{"compound": "hexagonal Zr6PtSb2", "space_group": "P-62m, hexagonal", "system": "+3.6% isotropic strain within the (11-20) plane", "method": "DFT (r2SCAN)", "strain normal to the (11-20) plane [%]": -2.935}
{"compound": "trigonal SbGa2Al3As6", "space_group": "P3m1, trigonal", "method": "SOGGA", "energy of formation [eV per atom]": -0.2}
{"compound": "Rh2CuSi2", "space_group": "P4/mbm", "method": "DFT (r2SCAN)", "energy of formation [eV per atom]": -0.6}
{"compound": "tetragonal Cs2MoF5", "space_group": "P4/mmm, tetragonal", "system": "-1.5% isotropic strain within the (001) plane", "method": "DFT (PBEsol)", "remark": "not the ground state", "volume [Å³ per atom]": 22}
{"compound": "rhombohedral Mg2CdZnO4", "space_group": "R3m, rhombohedral", "system": "ε_[0001] = +2%, uniaxial", "method": "DFT (PBEsol)", "volume [Å³ per atom]": 10}
{"compound": "monoclinic Sn2TaNbO7", "space_group": "Cm, monoclinic", "system": "ε_[001] = +1%, uniaxial", "method": "mBEEF", "theoretical band gap [eV]": 2.0}
{"compound": "chalcopyrite cadmium germanium phosphide", "system": "-0.5% isotropic strain within the (001) plane", "method": "hybrid DFT (HSE06)", "lowest optical phonon at the zone centre (negative if imaginary) [cm⁻¹]": 66.63}
{"compound": "monoclinic Be2Ge2P3Bi", "space_group": "C2, monoclinic", "method": "DFT (PBEsol)", "volume [Å³ per atom]": 19}